DFT results

ZrPd₂Cu (I4/mmm) by PBEsol => E_f -0.6 eV/atom
K₂TeO₄ (I4/mmm) by HSE06 (remark: doubtful: it includes the strain energy of another functional's geometry) => E_f -1.4 eV/atom
CeFeGa₂ (Cmcm) by HSE06 (remark: doubtful: it relaxed to a cell whose proportions differ from the given one's by over 8%) => E_f -0.1 eV/atom
Fe₅MnSi₂ (P4̄m2) by SevenNet-l3i5 (machine-learned potential) => E_f -0.4 eV/atom
SrWF₆ (C2/m) by PBEsol => E_f -2.8 eV/atom
SrMg₂Au₂In₂ (R3̄m) by rSCAN (remark: doubtful: it includes the strain energy of another functional's geometry) => E_f -0.5 eV/atom
Pd2CuGe (Fm-3m) by RPA@r2SCAN => E_f -0.4 eV/atom
TiTa₃Si₂C₆ (P3m1) by r2SCAN => E_f -0.1 eV/atom